Simulation summary

adsorbate-free TiN(100) paired with non-crystalline SiO₂ bearing 4.1 OH per square nanometre, initial uptake of MoCl5 after the inhibitor butyltrihydroxysilane (100 Pa; a layer with a one-molecule gap in each cell wherever it stays), partial pressure of the precursor: 10 Pa | transition-state theory on r²SCAN+rVV10 (no better than guessing on published processes) (remark: this method missed its lab check on sticking probabilities; first steps on ideal surfaces, not a film's selectivity; one patch of a glass that a learned potential made; the limits are for a further step that takes 1 s or no time; the slab has a lower form; this approach missed its lab check on selectivity; uptake on SiO2 is rough; uptake on TiN(100) may be too low) | lower limit of log10 of the uptake rate on TiN(100) over that on SiO₂ at 250 °C -1.0 | lower limit of log10 of the uptake rate on TiN(100) over that on SiO₂ at 400 °C -1.2 | upper limit of lg(R_TiN(100)/R_SiO₂) at T = 250 °C 1.8 | upper limit of lg(R_TiN(100)/R_SiO₂) at T = 400 °C 2.4